{"formula": "wurtzite Al0.75Sc0.25N with 4.17% Ca on the cation sublattice and 4.17% O on the anion sublattice", "case": "fully relaxed, single Al34Sc12Ca2N46O2 SQS", "xc": "r²SCAN+rVV10", "remark": "not checked against measurements", "a-axis length [angstrom]": 3.247, "c lattice parameter [angstrom]": 5.010}